Simulation summary

compound & space group & case & functional & average volume per atom [Å^3/atom] \\
\hline
orthorhombic TaWMoP$_{3}$ & Amm2 & +2.4% axial strain in the [100] direction & PBE & 15.2 \\